Calculated properties

| Crystal | Space group | Functional | Result |
|---|---|---|---|
| Sr2PtTiO6 | I4/m, #87 | r2SCAN | gap slope with pressure 15.9 meV/GPa; theoretical gap slope with log volume -2.98 eV; theoretical least direct gap slope with log volume -3.01 eV; hydrostatic bulk modulus 188 GPa |
| Zr2SiP3 | P-4m2, #115 | r2SCAN | interband ε2 (3 eV) 18; interband ε2 (5 eV) 14 |